DFT results

[MS2] hexagonal PdTi2N in P6_3/mmc, No. 194: formation energy = -1.20 eV per atom
[PET-MAD-S 1.6 (machine-learned potential)] orthorhombic Be2Cd2SSe3 in Amm2, No. 38: mean atomic volume = 21.6 A^3/atom